DFT results

- K2AcSbS4 (P2/m): PET-OMat-S (machine-learned potential) formation energy -1.3 eV/atom
- CoCuSn2 (I-4m2): PBEsol+DMFT largest lasting moment of a d shell in the paramagnet 0.435 μB, largest instantaneous moment of a d shell 1.424 μB, mass enhancement of the quasiparticles 1.556
- BaCdSn (P6_3/mmc): PET-OMAD-S (machine-learned potential) volume 33 Å³/atom
- L10 MnNi: PBEsol+DMFT largest lasting moment of a d shell in the paramagnet 3.428 μB, largest instantaneous moment of a d shell 3.606 μB
- MgCd7SSe7 (P3m1), -1% biaxial strain in the (0001) plane: r2SCAN+SOC volume 28 Å³/atom
- K2SiCl6 (Fm-3m): PET-OMat-S (machine-learned potential) shear modulus (Hill average) 6.85 GPa, Young's modulus (Hill average) 17.15 GPa, elastic constant C11 18.23 GPa, elastic constant C12 8.13 GPa, elastic constant C44 8.40 GPa, Poisson's ratio (Hill average) 0.252
- TaSi4C5 (Cm): DFT (PBEsol) (remark: without LO-TO splitting) highest zone-center phonon frequency 1040 cm-1
- ordered Ba0.25Sr0.75Al2 (P3m1), on the lattice of BaCa3Al8: SCAN density of states within about 0.4 eV of the Fermi level 0.450 states/eV per atom